Calculated properties

crystal	system	method	remark	result
a-Al2O3/a-InGaZnO4 stack	Zn atom (bonded to 4 O at 1.96 to 2.07 Å; 2.4 Å from the defect's centre; 6.9 Å into the amorphous InGaZnO4 from the interface) at an O vacancy with added F (charge +1; 6.0 Å into the amorphous InGaZnO4 from the interface) in a stack	HSE06 ΔSCF	atoms' shifts narrowly missed their lab check; one small model of the interface; includes a wider rearrangement of the stack	ΔBE(Zn 2p) vs. the interior mean of defect-free amorphous InGaZnO4 -0.20 eV
amorphous In-Zn mixed oxide with a molar In-to-Zn ratio of 1:3	Zn atom (with a share of the trapped electrons; neighbours O at 2.01, 2.05, 2.06 and 2.29 Å; nearest metal Zn at 2.63 Å; 1.67 Å from the defect) at an O vacancy with one H 2.5 Å away (charge -1; as H on metal; the missing O was bonded to 1 In and 3 Zn; the metals nearest to the vacant site are Zn at 1.5 Å, Zn at 1.7 Å, In at 2.1 Å, Zn at 2.1 Å and Zn at 3.1 Å)	r2SCAN ΔSCF	not checked against measurements; a learned potential made the glass; it may ionize in a larger cell; metals trap two of the electrons, and in HSE06 such forms are almost never as stable as charge +1; without the cell's charged background, about 0.2 eV higher per unit of positive charge	Zn 2p BE shift vs. mean Zn BE of the defect-free film 0.08 eV
amorphous Ga-Zn mixed oxide with a molar Ga-to-Zn ratio of 1:5	Zn atom (with a share of the trapped electrons; neighbours O at 1.99, 2.01 and 2.09 Å; nearest metal Ga at 2.40 Å; 1.73 Å from the defect) at an O vacancy (charge 0; the missing O was bonded to 1 Ga and 3 Zn; nearest metals Ga at 1.4 Å, Zn at 1.7 Å, Zn at 2.0 Å, Zn at 2.3 Å and Zn at 3.4 Å)	HSE06 ΔSCF on r2SCAN geometries	not checked against measurements; a learned potential made the glass	Zn 2p BE shift vs. mean Zn BE of the defect-free film -0.07 eV
amorphous SiO2 on amorphous InGaZnO4	Zn atom (bonded to 4 O at 1.94 to 2.22 Å and 1 Cl at 2.43 Å; bonded to the added Cl; 0.2 Å into the amorphous InGaZnO4 from the interface) at an O vacancy with added Cl (charge +1; 2.5 Å into the amorphous InGaZnO4 from the interface) in a stack	HSE06 ΔSCF	atoms' shifts narrowly missed their lab check; one small model of the interface; includes a wider rearrangement of the stack	ΔBE(Zn 2p) vs. the interior mean of defect-free amorphous InGaZnO4 0.68 eV
amorphous oxide with a metal composition of In:Ga:Zn = 1:4:1	Zn atom (with a share of the trapped electrons; neighbours O at 1.89, 1.96 and 2.49 Å; nearest metal Ga at 2.40 Å; 1.46 Å from the defect) at an O vacancy (charge 0; the missing O was bonded to 1 Ga and 2 Zn; nearest metals Zn at 1.5 Å, Ga at 1.7 Å, Zn at 1.9 Å, Ga at 3.2 Å and In at 3.6 Å)	LAK ΔSCF on r2SCAN geometries	not checked against measurements; a learned potential made the glass; includes a lasting rearrangement of the glass	Zn 2p BE shift vs. mean Zn BE of the defect-free film 0.45 eV
amorphous Ga-Zn oxide (Ga:Zn = 1:2)	Zn atom (neighbours O at 1.92, 1.94 and 2.27 Å; H at 1.58 Å; nearest metal Zn at 2.73 Å; 1.58 Å from the defect) at interstitial H (charge -1; as H on metal; nearest metals Zn at 1.6 Å, Zn at 2.0 Å, Zn at 2.7 Å, Zn at 2.9 Å and Zn at 3.0 Å)	LAK ΔSCF on r2SCAN geometries	not checked against measurements; a learned potential made the glass; usually not the lowest form at this charge; includes a lasting rearrangement of the glass; without the cell's charged background, about 0.2 eV higher per unit of positive charge	Zn 2p BE shift vs. mean Zn BE of the defect-free film 0.42 eV
a-InGaZnO4	nearest metal to an H on metal at an O vacancy holding one H (charge -1; with two electrons trapped on metals)	r2SCAN ΔSCF	not checked against measurements; a learned potential made the glass; without the cell's charged background, about 0.2 eV higher per unit of positive charge; some sites may ionize in a larger cell; some sites include a lasting rearrangement of the glass; most sites are probably less stable than at charge +1	mean Zn 2p core-level binding-energy shift over 24 Zn sites (relative to the Zn mean in the defect-free film) 0.03 eV; ΔEB(Zn 2p) relative to the Zn average in the defect-free film (minimum of 24 Zn sites) -0.51 eV; highest Zn 2p core-level shift among 24 Zn sites, relative to the mean Zn 2p binding energy of the defect-free film 0.53 eV; average Zn 2p BE shift for the 16 sites with 3 O and 1 H nearest neighbors (vs. the Zn mean in the defect-free film) 0.10 eV; average Zn 2p BE shift for the 7 sites with 4 O and 1 H nearest neighbors (vs. the Zn mean in the defect-free film) -0.12 eV
amorphous In-Zn mixed oxide with a molar In-to-Zn ratio of 1:5	Zn atom (with a share of the trapped electrons; neighbours O at 1.95 and 1.95 Å; nearest metal In at 2.60 Å; 4.07 Å from the defect) at interstitial H (charge -1; as a hydroxyl; nearest metals Zn at 2.5 Å, Zn at 2.5 Å, Zn at 2.6 Å, Zn at 2.7 Å and In at 2.9 Å)	r2SCAN ΔSCF	not checked against measurements; a learned potential made the glass; it may ionize in a larger cell; metals trap two of the electrons, and in HSE06 such forms are almost never as stable as charge +1; includes a lasting rearrangement of the glass; without the cell's charged background, about 0.2 eV higher per unit of positive charge	Zn 2p BE shift vs. mean Zn BE of the defect-free film 0.16 eV